Computed values

Calculations on t-phase Hf₀.₇₅Zr₀.₂₅O₂ (space group P42/nmc) with 6.25 cation% Ti (zero pressure, one Hf₂₃Zr₇Ti₂O₆₄ SQS) with HSE06 on r2SCAN+rVV10 geometries (remark: not checked against measurements) yield a HOMO offset relative to the polar orthorhombic Pca2_1 phase, with levels aligned at the anions of -0.14 eV and an E_CBM − E_CBM(polar Pca21 phase), aligned at the anions of 0.40 eV.

With HSE06 on r2SCAN+rVV10 geometries, we obtain for antipolar o-Hf₀.₂₅Zr₀.₇₅O₂ (Pbca) with 6.25% Ga cation substitution compensated by 1.56% vacancies on the O sublattice (zero pressure, one Zr₂₃Hf₇Ga₂O₆₃ SQS) (remark: not checked against measurements) a HOMO offset relative to the polar orthorhombic Pca2_1 phase, with levels aligned at the anions of -0.03 eV and an E_CBM − E_CBM(polar Pca21 phase), aligned at the anions of 0.07 eV.